DFT results

* wurtzite AlN with B on 8.33% of the cation sites and Lu on 8.33% of the cation sites, stress-free, one quasi-random Al40B4Lu4N48 cell, single domain: LDA (remark: not checked against measurements) elastic stiffness constant C11 353 GPa, elastic stiffness constant C12 141 GPa, elastic stiffness constant C13 128 GPa, elastic stiffness constant C33 332 GPa, elastic stiffness constant C44 104 GPa
* wurtzite AlN with Ga on 4.17% of the cation sites and La on 4.17% of the cation sites, stress-free, one quasi-random Al44Ga2La2N48 cell, single domain: GGA-PBEsol (remark: not checked against measurements) elastic stiffness constant C11 338 GPa, elastic stiffness constant C12 134 GPa, elastic stiffness constant C13 108 GPa, elastic stiffness constant C33 334 GPa, elastic stiffness constant C44 96 GPa
* wurtzite-type Al₀.₇₅Sc₀.₂₅N with lutetium substituted on 2.08% of the cation sites, σ = 0, monodomain, single SQS configuration, Al₃₅Sc₁₂LuN₄₈: GGA-PBEsol (remark: not checked against measurements) elastic stiffness constant C11 306 GPa, elastic stiffness constant C12 144 GPa, elastic stiffness constant C13 128 GPa, elastic stiffness constant C33 221 GPa, elastic stiffness constant C44 96 GPa
* HfO₂:La (Pca2₁, 6.25% cation-site substitution, 1.56% of O sites vacant for charge balance), (111) film, -2% biaxial strain, Hf₃₀La₂O₆₃ SQS cell, single domain, axis 1 = long axis, axis 3 ∥ P (fluorite reference): r²SCAN (remark: not checked against measurements) elastic stiffness constant C11 388 GPa, elastic stiffness constant C22 386 GPa, elastic stiffness constant C33 396 GPa, elastic stiffness constant C23 134 GPa, elastic stiffness constant C13 126 GPa, elastic stiffness constant C12 155 GPa
* Hf₀.₅Zr₀.₅O₂:Ga (Pca2₁, 18.8% cation-site substitution, 4.69% of O sites vacant for charge balance), stress-free, one Hf₁₃Zr₁₃Ga₆O₆₁ SQS, monodomain, 1 = long axis, 3 = polarization direction with fluorite as the nonpolar reference: GGA-PBEsol (remark: not checked against measurements) elastic stiffness constant C11 276 GPa, elastic stiffness constant C22 322 GPa, elastic stiffness constant C33 313 GPa, elastic stiffness constant C23 110 GPa, elastic stiffness constant C13 88 GPa, elastic stiffness constant C12 118 GPa
* polar orthorhombic Hf₀.₅Zr₀.₅O₂ (space group 29) with a cation-site C fraction of 3.12%, stress-free, one Zr₁₆Hf₁₅CO₆₄ SQS, monodomain, 1 = long axis, 3 = polarization direction with fluorite as the nonpolar reference: r²SCAN (remark: not checked against measurements) elastic stiffness constant C11 349 GPa, elastic stiffness constant C22 378 GPa, elastic stiffness constant C33 382 GPa, elastic stiffness constant C23 126 GPa, elastic stiffness constant C13 105 GPa, elastic stiffness constant C12 131 GPa
* wurtzite GaN with Gd on 8.33% of the cation sites, (0001) film at 0% biaxial strain, one quasi-random Ga44Gd4N48 cell, single domain: GGA-PBEsol (remark: not checked against measurements) elastic stiffness constant C11 302 GPa, elastic stiffness constant C12 127 GPa, elastic stiffness constant C13 103 GPa, elastic stiffness constant C33 316 GPa, elastic stiffness constant C44 80 GPa
* HfO₂:Y (Pca2₁, 6.25% cation-site substitution, 1.56% of O sites vacant for charge balance), (111) film, 0% biaxial strain, Hf₃₀Y₂O₆₃ SQS cell, single domain, axis 1 = long axis, axis 3 ∥ P (fluorite reference): r²SCAN+rVV10 (remark: not checked against measurements) elastic stiffness constant C11 388 GPa, elastic stiffness constant C22 398 GPa, elastic stiffness constant C33 394 GPa, elastic stiffness constant C23 131 GPa, elastic stiffness constant C13 118 GPa, elastic stiffness constant C12 153 GPa
* HfO₂:Gd (Pca2₁, 6.25% cation-site substitution, 1.56% of O sites vacant for charge balance), (111) film, +3% biaxial strain, Hf₃₀Gd₂O₆₃ SQS cell, single domain, axis 1 = long axis, axis 3 ∥ P (fluorite reference): r²SCAN+rVV10 (remark: not checked against measurements) elastic stiffness constant C11 208 GPa, elastic stiffness constant C22 346 GPa, elastic stiffness constant C33 349 GPa, elastic stiffness constant C23 89 GPa, elastic stiffness constant C13 37 GPa, elastic stiffness constant C12 59 GPa
* polar orthorhombic (Pca21) Hf0.5Zr0.5O2 with Mg on 3.12% of the cation sites and compensating vacancies on 1.56% of the O sites, (111) film at 0% biaxial strain, one quasi-random Zr16Hf15MgO63 cell, single domain, axis 1 the long one and 3 along the polarization as counted from fluorite: r²SCAN+rVV10 (remark: not checked against measurements) elastic stiffness constant C11 371 GPa, elastic stiffness constant C22 391 GPa, elastic stiffness constant C33 389 GPa, elastic stiffness constant C23 128 GPa, elastic stiffness constant C13 112 GPa, elastic stiffness constant C12 143 GPa
* Zr-doped Pca21 HfO₂, 75% of cation sites, with (100)-layered dopants occupying adjacent cation planes in sequence, σ = 0, Zr₂₄Hf₈O₆₄ simulation cell, monodomain, direction 1 = longest axis, direction 3 = +P defined from the fluorite structure: GGA-PBEsol (remark: not checked against measurements) elastic stiffness constant C11 375 GPa, elastic stiffness constant C22 382 GPa, elastic stiffness constant C33 370 GPa, elastic stiffness constant C23 127 GPa, elastic stiffness constant C13 114 GPa, elastic stiffness constant C12 149 GPa
* wurtzite-type Al₀.₈₃Sc₀.₁₇N with gadolinium substituted on 2.08% of the cation sites, σ = 0, monodomain, single SQS configuration, Al₃₉Sc₈GdN₄₈: HSE (remark: not checked against measurements) elastic stiffness constant C11 341 GPa, elastic stiffness constant C12 143 GPa, elastic stiffness constant C13 126 GPa, elastic stiffness constant C33 279 GPa, elastic stiffness constant C44 105 GPa